First-principles data

- freestanding (011)-oriented ZrO2 thin film 8 cation layers thick, cut from the ferroelectric orthorhombic Pca2_1 phase, polarization along c, NH3 adsorbed on both sides, 3 per side per 38 Å² surface cell: one-shot HSE06 on r²SCAN+rVV10 orbitals and geometries (remark: not checked against measurements; the bare film is only metastable; it may have no barrier to the lower form; some molecules are loosely bound and turn easily; sensitive to the arrangement of H; only metastable) ionization energy shift with respect to the bare film (referenced to the bulk band edge, average of both faces) -0.90 eV
- AlN (wurtzite), Zn content 16.7% and Si content 16.7% of cation sites, (0001) film, +1% biaxial strain, Al32Zn8Si8N48 SQS cell, homogeneous polarization switching via the h-BN-like structure: HSE06 on r²SCAN+rVV10 geometries (remark: not checked against measurements) energy barrier to polarisation reversal, ΔE_b 446.5 meV per formula unit
- amorphous In-Ga-Zn-O (In:Ga:Zn = 3:2:1), O atom (bonded to 4 In at 2.14 to 2.23 Å), defect-free, melt-quenched sample 3: HSE06 on r²SCAN geometries (remark: such values missed their lab check; a learned potential made the glass) ¹⁷O NMR quadrupolar coupling parameter C_Q -1.70 MHz
- GaN [P63mc], recoiling Ga atom, wurtzite structure, bonded to 4 N, 192-atom cell at 0 K, kicked along [0.91 -0.22 -0.69 -1], 48° from pointing at a bonded neighbour, on a line that passes 0.9 Å from the N atom 4.5 Å ahead: r²SCAN molecular dynamics (remark: not checked against measurements) total formation energy of the relaxed defects left by a recoil of 29.7 eV 11.36 eV
- Si3H8* → SiH3SiH2SiH2* + H* on Cl-precovered Ni/Si-terminated NiSi(111) (6.9 Cl/nm²), 1.16 nm² surface supercell: harmonic transition-state theory on r²SCAN+rVV10//rev-vdW-DF2 (remark: the same calculation in rev-vdW-DF2 missed its lab check on clean surfaces' barriers; any barrier to entering the layer is left out) base-10 logarithm of the reaction probability per incident gas molecule at 300 °C, if not blocked by the layer -1.9
- amorphous oxide of Ga and Zn in the atomic ratio 1:2, O atom (bonded to 1 Ga and 3 Zn; 2.79 Å from the defect) at interstitial H (charge -1; as a hydroxyl; nearest metals Zn at 2.3 Å, Zn at 2.4 Å, Zn at 2.4 Å, Zn at 2.7 Å and Ga at 2.9 Å): HSE06 on r²SCAN geometries (remark: such values missed their lab check; a learned potential made the glass; it may ionize in a larger cell; metals trap two of the electrons, and in HSE06 such forms are almost never as stable as charge +1; includes a lasting rearrangement of the glass) ¹⁷O NMR quadrupolar coupling parameter C_Q -1.25 MHz
- Al(CH3)3 adsorbed on Al-terminated RuAl(100) precovered with 1.9 dmbd per nm², 1.61 nm² cell, dmbd: 2,3-dimethylbutadiene: r²SCAN+rVV10//rev-vdW-DF2 (remark: the same calculation in rev-vdW-DF2 missed its lab check on clean surfaces) adsorption energy E_ads (negative = bound) -1.30 eV
- surface reaction Ni(tmeda)Cl2(a) + Al(C2H5)3(a) → Ni(tmeda)Cl(a) + Al(C2H5)3Cl(a) on a slab of Al-terminated NiAl(100), tmeda: tetramethylethylenediamine: harmonic transition-state theory on rev-vdW-DF2 (remark: this method missed its lab check on barriers; the barrier may be far too high, as the path may not begin at the reactant's lowest pose) log10 of the site-normalized forward rate constant in s⁻¹ at unit coverages, 200 °C 5.2, log10 of the site-normalized forward rate constant in s⁻¹ at unit coverages, 300 °C 6.6, log10 of the site-normalized forward rate constant in s⁻¹ at unit coverages, 400 °C 7.5, log10 of the site-normalized backward rate constant in s⁻¹ at unit coverages, 300 °C 4.8
- cubic tantalum metal (Ta) [Im-3m], vacancy-mediated migration of Bi, Ta-site substitutional–vacancy pair, vacancy also on the Ta site: r²SCAN Bader charge on Bi at the saddle point -0.79 e, transition-state bismuth magnetic moment 0 μB, V_rel (saddle point) -1.1 Å^3, shortest Bi-Ta interatomic distance at the saddle point 2.94 angstrom
- amorphous In-Ga-Zn oxide (In:Ga:Zn = 3:1:2), O atom (bonded to 2 In, 1 Ga and 1 Zn; 3.25 Å from the defect) at interstitial H (charge -1; as a hydroxyl; nearest metals Zn at 2.6 Å, In at 2.8 Å, Ga at 2.8 Å, In at 2.8 Å and Zn at 2.9 Å): LAK on r²SCAN geometries (remark: such values missed their lab check; a learned potential made the glass; it may ionize in a larger cell; metals trap two of the electrons, and in HSE06 such forms are almost never as stable as charge +1) ¹⁷O NMR quadrupolar coupling parameter C_Q 1.05 MHz
- wurtzite aluminum nitride, Mg-Ca pair (Mg(Al)–Ca(Al)), charge -1, spin 1/2, about Cs symmetry, nucleus: Ca with 5 N at 2.18 to 2.89 Å, part of the defect, 2.19 Å from the atom with the most spin: HSE (remark: the isotropic part lacks core polarization) isotropic ⁴³Ca hyperfine coupling a -20.9 MHz, anisotropic ⁴³Ca hyperfine constant b (A∥ = a + 2b) -8.44 MHz
- reaction MoCp(CO)2(NO)* → Mo(cyclo[CCHCHCHCH])(CO)2(NO)* + H* on Mo(110) precovered with 4.6 NH per nm², 1.75 nm² surface supercell: harmonic transition-state theory on rev-vdW-DF2 (remark: this method missed its lab check on clean surfaces' barriers; the barrier may be far too high, as the path may not begin at the reactant's lowest pose; may be too fast, as any rise to the separated fragments isn't counted) base-10 logarithm of the reaction probability per incident gas molecule at 300 °C, if not blocked by the layer 0.0
- IrCl(CO)3 adsorbed on Al/Ir-terminated IrAl(110) precovered with 7.8 H per nm², 1.02 nm² cell: rev-vdW-DF2 (remark: a bond is so stretched that an adsorbate may be little more than its pieces; an adsorbed state may be short-lived) q_ads (Bader) -1.29 e, adsorption-induced work function change 0.57 eV, ω_max of the adsorbate (harmonic) 2014 cm^-1
- amorphous oxide of Ga and Zn in the atomic ratio 2:1, O atom (bonded to 3 Ga; 3.51 Å from the defect) at an O vacancy (charge +2; the missing O was bonded to 3 Ga; nearest metals Ga at 1.9 Å, Ga at 1.9 Å, Ga at 2.1 Å, Ga at 3.2 Å and Zn at 3.5 Å): HSE06 on r²SCAN geometries (remark: such values missed their lab check; a learned potential made the glass; includes a lasting rearrangement of the glass; the sign means little, as η is near 1) ¹⁷O NMR quadrupolar coupling parameter C_Q -5.05 MHz
- W replacing Ni at the Σ11 (113)[1-10] STGB in fluorite-structure NiSi2, 1 solute atom per 0.72 nm²: r²SCAN (remark: not checked against measurements; the cut leaves faces that lie above the crystal's plain ones) change in Griffith work of interfacial separation per solute atom (Rice-Wang, negative if embrittling), solute kept at the site where cleavage finds it 1.27 eV, ΔW_sep (solute at its as-cleaved surface site) 0.28 J m-2, solute segregation energy to the free surface of NiSi2, substitutional bulk reference, no migration to another surface site after cleavage (negative favours segregation) 0.54 eV
- single Ta adatom on monolayer h-BN under 1.5% of biaxial tension: GGA-PBEsol (remark: the same calculation in r2SCAN+rVV10 missed its lab check on barriers; functionals disagree on its spin) hopping barrier along the easiest diffusion direction 0.339 eV
- fluorinated monoclinic HfO2(001), with 7.6 bridging F per nm², C atom (bonded to 3 H and Si; one of 5 alike) of intact adsorbed SiMe3(NHSiMe3), coverage 0.95 per nm²: PBEsol ΔSCF on r²SCAN+rVV10 geometries (remark: not checked against measurements; one of several forms of this termination; the surface is metastable, as it has a lower form) core-level C 1s binding-energy shift (relative to C bonded to 3 H and Si in gaseous SiMe3(NHSiMe3)) 0.08 eV
- cubic rhodium aluminide (RhAl) [Pm-3m], K-for-Al substitution (K(Al)), rich limits from the elemental reference phases or the onset of spontaneous vacancy formation, neglecting secondary compound phases: RPBE on r²SCAN geometries (remark: not checked against measurements) dissolution energy of K from bulk K (Rh-rich) 3.69 eV, dissolution energy of K from bulk K (Al-rich) 5.27 eV
- ZrCl4 adsorbed on bare Au(111), coverage 0.86 per nm², intact: r²SCAN+rVV10 (remark: the real surface's reconstruction is left out) surface preparation energy (distortion to the adsorption geometry) 0.04 eV, E(adsorbate in adsorbed geometry) − E(relaxed free adsorbate) 1.61 eV, ΔE_int of the deformed adsorbate and slab -2.43 eV, nonlocal dispersion contribution to the adsorption energy -0.66 eV, ΔE_ZPE on adsorption 0.00 eV, ω_max of the adsorbate (harmonic) 395 cm^-1
- 4H-silicon carbide, F-Be pair (F(i)–Be(Si)), 4H polytype, charge 0, spin 1/2, on the hexagonal site of Si, about Cs symmetry, nucleus: F with 1 C at 1.48 Å and 1 Be at 1.52 Å, part of the defect, 2.29 Å from the atom with the most spin: r²SCAN on HSE06 geometries (remark: in a test radical the isotropic part was over 25% off the all-electron value) isotropic part of the fluorine-19 hyperfine coupling 469 MHz, ¹⁹F dipolar hyperfine coupling T (A∥ = A_iso + 2T) 35.4 MHz
- orthorhombic titanium disilicide (TiSi2) [Cmcm], S diffusing interstitially, pathway passes through substitutional S on the Si site, with the Si atom kicked out: r²SCAN+rVV10 on rescaled r²SCAN geometries (remark: not checked against measurements; an unconverged hop may be higher) classical energy barrier to three-dimensional migration (no ZPE) 1.38 eV, activation energy for three-dimensional migration including r2SCAN zero-point energy 1.35 eV
- antipolar orthorhombic (Pbca) Hf0.25Zr0.75O2 with Ca on 6.25% of the cation sites and compensating vacancies on 3.12% of the O sites, stress-free, one quasi-random Zr23Hf7Ca2O62 cell: HSE06 on r²SCAN+rVV10 geometries (remark: not checked against measurements) calculated bandgap (counting any defect levels) 5.17 eV
- amorphous oxide of In and Ga in the atomic ratio 3:1, O atom (bonded to 4 In at 2.08 to 2.31 Å), defect-free, melt-quenched sample 5: HSE06 on r²SCAN geometries (remark: such values missed their lab check; a learned potential made the glass) ¹⁷O NMR quadrupolar coupling parameter C_Q -1.59 MHz
- an O vacancy holding one H in amorphous In-Ga-Mg oxide (In:Ga:Mg = 1:1:1), mean over sites: HSE06 (relaxed in HSE06) (remark: a learned potential made the glass; not checked against measurements) H incorporation energy per atom in the vacancy, referenced to H2 gas, charge 0 when empty and +1 when filled, Fermi level at the CBM (negative is favorable) 0.22 eV, H incorporation energy per atom in the vacancy, referenced to H2 gas, charge +2 when empty and +1 when filled, Fermi level at the CBM (negative is favorable) -1.00 eV